* Cu (copper) [Fm-3m], (111) cleavage through a layer of substitutional Ag on Cu sites, silver sheet concentration 9.04/nm², equivalent to 1 in every 2 primitive planar cells, neutral supercell, split at an interlayer distance of 2.06 Å: DFT-r2SCAN (remark: this method missed its lab check) change in relaxed work of separation per Ag atom (bulk-to-surface segregation energy, negative if embrittling) -0.50 eV, relative change in relaxed cleavage energy compared with the pristine crystal -23.0 %